First-principles data

## bare, unpassivated (0001) surface of the α polymorph of Al2O3, F atom (bonded to C; one of 2 alike) of intact adsorbed CHF3, θ = 0.73 nm⁻²
PBEsol ΔSCF on r²SCAN+rVV10 geometries results
remark: its lab check passed, but had no case like this
F 1s binding energy (referenced to the vacuum level of the adsorbate-free surface, calibrated to one measured line): 694.33 eV